{"compound": "O-MoOCl₃*-bearing amorphous SiO₂ surface with 4.1 OH per nm², made by O-H* + MoOCl₄ → O-MoOCl₃* + HCl", "system": "H2 adsorbed, in-plane cell area 1.45 nm²", "method": "transition-state theory on optB88-vdW//r²SCAN+rVV10", "remark": "not checked against measurements; one patch of a glass that a learned potential made; the slab has a lower form", "log10 of the rate constant of molecular desorption in s⁻¹ (150 °C)": 12.0, "log10 of the rate constant of molecular desorption in s⁻¹ (250 °C)": 11.9, "log10 of the rate constant of molecular desorption in s⁻¹ (350 °C)": 11.8, "log10 of the rate constant of molecular desorption in s⁻¹ (450 °C)": 11.7}